* amorphous InGaZnO4 cooled from the melt at 3 K/ps, O atom (bonded to 3 In and 1 Ga; 3.94 Å from the defect) at interstitial H (charge +1; as a hydroxyl; nearest metals Ga at 2.3 Å, In at 2.5 Å, In at 2.8 Å, In at 3.1 Å and Zn at 3.2 Å): LAK on r2SCAN geometries (remark: such values missed their lab check; a learned potential made the glass) quadrupole coupling C_Q of ¹⁷O 2.65 MHz